formula, functional, remark, adsorption energy relative to the free atom (negative = bound) [eV]
single rhenium atom on the (110) face of tungsten, DFT (PBEsol), the same calculation in r2SCAN+rVV10 missed its lab check on metal adatoms, -7.737
isolated Ru adatom on Ru(10-10), DFT (PBEsol), the same calculation in r2SCAN+rVV10 missed its lab check on metal adatoms; functionals disagree on its spin, -6.855
single adatom of Ru on Cu(111) with one quarter of its top-layer sites taken by Sb, r2SCAN+rVV10, "this method missed its lab check on metal adatoms; the adatom is metastable, as it's lower once it enters or rearranges the surface; the added element's arrangement is assumed", -3.610
"lone Si ad-atom directly on AlN(10-10), with no layer in between", DFT (PBEsol), not checked against measurements, -3.710
single copper atom on the (0001) face of cobalt, r2SCAN+rVV10, this method missed its lab check on metal adatoms, -3.377
single adatom of Cu on Mo(110) with one quarter of its top-layer sites taken by Pd, DFT (PBEsol), the same calculation in r2SCAN+rVV10 missed its lab check on metal adatoms; the added element's arrangement is assumed, -3.714
isolated Re adatom on Re(0001), DFT (PBEsol), the same calculation in r2SCAN+rVV10 missed its lab check on metal adatoms, -6.943
one Mo atom adsorbed on the Rh(111) slab with an applied equibiaxial tensile strain of 1.5%, r2SCAN+rVV10, this method missed its lab check on metal adatoms; the slab's magnetism may be an artefact, -4.681
Ir self-adatom on Ir(111) with 25 at.% Pd in the outermost layer, DFT (PBEsol), the same calculation in r2SCAN+rVV10 missed its lab check on metal adatoms; the added element's arrangement is assumed, -6.532
lone Al adatom on H/Si(111) with every first-layer Si atom bearing one H, HSE06+D3(BJ)//r2SCAN+rVV10, "the same calculation in r2SCAN+rVV10 missed its lab check on metal adatoms; the adatom is only metastable, as it can react with the surface; the program warned about an electronic state; D3's coefficients switch near this geometry", -1.005
single carbon atom on the (0001) face of titanium, r2SCAN+rVV10, "not checked against measurements; the adatom is metastable, as it's lower once it enters or rearranges the surface", -8.115
single nitrogen atom on the (110) face of tantalum, DFT (PBEsol), not checked against measurements, -8.721
"lone Nb ad-atom directly on TiN(100), with no layer in between", rev-vdW-DF2, the same calculation in r2SCAN+rVV10 missed its lab check on metal adatoms; the program warned about an electronic state, -3.887
single adatom of W on a one-layer-thick MoS2 sheet, r2SCAN+rVV10, "this method missed its lab check on metal adatoms; the adatom is metastable, as it's lower once it enters or rearranges the surface", -1.880